With DFT (r2SCAN), we obtain for Zn₂Si₂As₃P (C2) a magnetic moment of 0.00 μB per atom. Calculations on Ga2SiS (I-42d) with DFT (r2SCAN) yield a calculated least direct gap of 1.86 eV. Calculations on antiperovskite Mn₃CuN with DFT (r2SCAN) yield a formation energy of -0.32 eV per atom. Calculations on the (331) surface of Li2RhGa (F-43m) with DFT (r2SCAN) yield a surface energy of 1.07 J/m².